Computed values

Cl at a Si site of the [001] Σ5 (210) symmetric tilt grain boundary in C1 (CaF2-type) NiSi2, areal solute density 1/1.30 nm⁻²
functional: GGA-PBEsol
remark: not checked against measurements
E_seg at the most stable segregation site, relative to a substitutional site in bulk NiSi2 (negative if bound): -1.62 eV

Ni substituting for Si at the coincidence interface of Si-terminated NiSi2(111) with Ti-terminated TiN(111), antisite areal density 1/0.88 nm⁻², 7:12 coincidence-site supercell, twisted by 10.9°, with -2.8% and -2.8% strain on TiN
functional: r²SCAN
remark: not checked against measurements; an idealized interface, with no sites tried inside the TiN
E_seg at the most stable segregation site, relative to a substitutional site in bulk NiSi2 (negative if bound): 0.35 eV